Calculated properties

When Li<sub>4</sub>Mg<sub>2</sub>PbSn (space group P-4m2) is calculated with r²SCAN, the density of states at the Fermi level with spin-orbit coupling is 0.07 per eV per atom.

When La<sub>2</sub>Pt<sub>3</sub>Ge<sub>4</sub>Si (space group P-4m2) is calculated with r²SCAN, the density of states at the Fermi level with spin-orbit coupling is 0.33 per eV per atom.

We ran r²SCAN on Nb<sub>3</sub>WMo<sub>4</sub> (space group P4/mmm) and found that its density of states at the Fermi level with spin-orbit coupling is 0.53 per eV per atom.

When Ca2Pt3AuAl4 (space group P-4m2) is calculated with r²SCAN, the density of states at the Fermi level with spin-orbit coupling is 0.50 per eV per atom.

When SnTaS2 (space group P-6m2) is calculated with r²SCAN, the density of states at the Fermi level with spin-orbit coupling is 0.31 per eV per atom.

We ran r2SCAN+rVV10 on NbWSeS3 (space group Pm) and found that its density of states at the Fermi level with spin-orbit coupling is 0.38 per eV per atom.

We ran r²SCAN on LaMgSn (space group P4/nmm) and found that its density of states at the Fermi level with spin-orbit coupling is 0.31 per eV per atom.

We ran r²SCAN on UNpMnFe (space group F-43m) and found that its density of states at the Fermi level with spin-orbit coupling is 1.13 per eV per atom.

When Ca3AuGa2 (space group Cmmm) is calculated with r²SCAN, the density of states at the Fermi level with spin-orbit coupling is 0.50 per eV per atom.

When La<sub>3</sub>AuIn<sub>3</sub> (space group C2/m) is calculated with r²SCAN, the density of states at the Fermi level with spin-orbit coupling is 0.61 per eV per atom.

We ran r²SCAN on Ba<sub>6</sub>Pt<sub>2</sub>S (space group R-3) and found that its density of states at the Fermi level with spin-orbit coupling is 0.75 per eV per atom.

We ran r2SCAN+U on Sr4AmTi5O15 (space group C2/m) and found that its density of states at the Fermi level with spin-orbit coupling is 0.25 per eV per atom.

When La4SnSb2 (space group I-42d) is calculated with r2SCAN+rVV10, the density of states at the Fermi level with spin-orbit coupling is 1.09 per eV per atom.

We ran r²SCAN on Pu<sub>4</sub>Cl<sub>5</sub>F<sub>4</sub> (space group I4/m) and found that its density of states at the Fermi level with spin-orbit coupling is 0.90 per eV per atom.

When Sr4PtN (space group C2/c) is calculated with r²SCAN, the density of states at the Fermi level with spin-orbit coupling is 0.47 per eV per atom.

When La<sub>2</sub>IrPd<sub>3</sub>Sn<sub>4</sub> (space group P-4m2) is calculated with r²SCAN, the density of states at the Fermi level with spin-orbit coupling is 0.54 per eV per atom.